slab model of the monoclinic ZrO<sub>2</sub> (-111) surface (P21/c, free-standing, 6 cation layers), bare, defects per 44 Å²: 2 La on Zr and 1 V_O, dopant position: cation layer 2 (surface = 1) / r²SCAN+rVV10 (remark: not checked against measurements; includes a move of the O vacancy to the surface) / smallest separation between lanthanum and a vacant oxygen site 4.70 Å / mean per-bond change in bond vector at large distances from the dopants 0.05 Å